First-principles data

Task: estimate the r²SCAN+rVV10 result for the reaction SiH4(g) + Cl* → SiH3* + HCl(g) (exchange with a surface group; the two bonds swap partners) at a surface Ge atom on (2×1) phase of Cl-covered Ge(001) (2.56 nm² cell).
Answer: new Si-Ge bond length in the product 2.39 angstrom

Q: What does r²SCAN+rVV10 give for the reaction Si2H6(g) + H* → SiH3* + SiH4(g) (exchange with a surface group; the two bonds swap partners) at a surface Ge atom next to Ge on (2×1) phase of H-covered Si(001) (2.36 nm² cell)?
A: The new Si-Ge bond length in the product is 2.37 angstrom.